First-principles data

Ir2Si3 in C2/c by r²SCAN -> average volume per atom 14.6 Å³/atom
YZn4Ge2 in Cmc21 by r²SCAN -> heat of formation -0.30 eV atom⁻¹
ZrNb3Mn8 in P-4m2 by r²SCAN -> highest magnetic moment on any atom 3.12 μ_B, μ_0M 0.00 T, magnitude of the spin polarisation P at the Fermi energy 0.00 %
ScCr2Co in R-3m, non-spin-polarized by r²SCAN -> average volume per atom 13.6 Å³/atom
Fe6AlGe in P4/mmm, (113) face by r²SCAN -> γ_surf 2.09 J/m2
O3-type sodium ferrite by r2SCAN+U+rVV10 -> shear modulus 84 GPa, Young modulus 207 GPa
Ba2MnAuTe2F3 in P-3m1 by r2SCAN+rVV10 -> density ρ 6.11 g/cc, crystal binding energy relative to isolated atoms 4.56 eV atom⁻¹
LiCa2Mn2P3 in P6_3/mmc by r²SCAN -> stabilisation energy of spiral magnetic order with respect to the lowest-energy collinear order 9.8 meV per magnetic atom, spin-spiral period length 2π/q 14 angstrom, angular deviation δθ from collinearity for the nearest twisted spin pair in the magnetic spiral 52 deg, magnitude of the spin-spiral wave vector q 251 ° per nm
NbCr2C2 in P-3m1, (01-11) surface, no spin by GGA-PBEsol -> γ_surf 2.69 J/m2
Y3InN4 in P2/m by r²SCAN -> calculated minimum direct band gap 1.22 eV
SrRu2Si in P2_1/m by r²SCAN -> heat of formation -0.42 eV atom⁻¹
Nb4V3Mn11 in P-3m1, (11-20) surface by r²SCAN -> γ_surf 2.08 J/m2
MnZrGeN3 in P-1 by r²SCAN -> average volume per atom 11.9 Å³/atom
Ni2Pd3 in R-3m by r2SCAN+DMFT at 600 K with a fixed double counting, paramagnetic -> PM-state E_gap (DMFT) 0.0 eV, largest equal-time local moment along one axis in DMFT 1.05 μ_B, largest dynamically screened local magnetic moment along a single axis in the paramagnetic phase (DMFT) 0.70 μ_B
AsF5 (arsenic pentafluoride) in R32 by diffusion Monte Carlo on cohesion (with LDA's fixed nodes) -> diffusion Monte Carlo cohesive energy 3.52 eV atom⁻¹
Y10NiAl3 in P6_3/mmc by r²SCAN -> density ρ 4.44 g/cc, energy above the lowest-energy combination of other phases 4 meV per atom, crystal binding energy relative to isolated atoms 4.34 eV atom⁻¹, total density of states (TDOS) at E_F 0.72 per eV per atom
CoGaAl in Cmcm by r²SCAN -> highest magnetic moment on any atom 0.63 μ_B, μ_0M 0.00 T, magnitude of the spin polarisation P at the Fermi energy 0.00 %, magnetic energy difference ΔE = E_other − E_FM (lowest-energy other order) -11 meV per magnetic atom
ordered Mg0.25Hg0.75Te in P-43m, (100) face by r2SCAN+rVV10 -> ionisation energy 5.53 eV
BeMoN2 in R3m by AFQMC on cohesion (against r2SCAN) -> AFQMC correction to the cohesive energy 0.19 eV atom⁻¹
CaCo2AlSi2 in Pmm2 by r²SCAN -> average volume per atom 15.1 Å³/atom
Ba2Sr2BeO5 in I-42m by r²SCAN -> density ρ 5.28 g/cc, energy above the lowest-energy combination of other phases 62 meV per atom, crystal binding energy relative to isolated atoms 5.42 eV atom⁻¹
NaBaMnRuO6 in F-43m by a learned potential, on a structure that the potential relaxed and DFT didn't -> volume after relaxation with a machine-learning interatomic potential instead of DFT 11.41 Å³/atom, energy of formation ΔE_f from a machine-learned interatomic potential at the geometry optimized with that potential rather than DFT -1.792 eV atom⁻¹, MLP-predicted formation energy with respect to competing phases for a structure relaxed by the MLP only, without DFT 133 meV per atom
ZrW2B4 in Immm by r²SCAN -> average volume per atom 10.2 Å³/atom
Ag2CdGeTe4 in P-42m by r2SCAN+rVV10 -> density ρ 5.97 g/cc, energy above the lowest-energy combination of other phases 33 meV per atom, crystal binding energy relative to isolated atoms 2.86 eV atom⁻¹, total density of states (TDOS) at E_F 0.13 per eV per atom